Calculated properties

- V2Ir2Ge9 [Imm2]: DFT-r2SCAN density 7.28 g/cm³, energy above competing phases 80 meV/atom, cohesive energy 4.68 eV/atom
- AgGaGe2P4 [I-42m]: DFT-r2SCAN density 4.49 g/cm³, energy above competing phases 49 meV/atom, cohesive energy 3.49 eV/atom